- Ti2ZnGa3 (space group Cmmm): HSE06 hybrid DFT (remark: without LO-TO splitting) ω_max(Γ) 310 1/cm
- γ′-NbCo3, -1.6% [001] uniaxial strain: GGA-PBEsol volume 11.5 Å3/atom